First-principles data

compound, symmetry, functional, result
Lu2TiO5, "Cmcm, #63", r²SCAN shifted to the HSE06 gap, refractive index at long wavelengths 1.98; electronic permittivity 3.92; refractive index at 589 nm 2.02; birefringence at long wavelengths 0.050; birefringence at 589 nm 0.053; Abbe number 32
perovskite NaSbO3, Pnma, r²SCAN shifted to the HSE06 gap, onset of direct absorption at 1 per μm 3.71 eV; theoretical onset above band gap 0.69 eV; onset of direct absorption at 10 per μm 4.05 eV; direct absorption at 589 nm 0.00 per μm; efficiency of an ideal solar cell 0.5 μm thick by direct absorption 0.6 %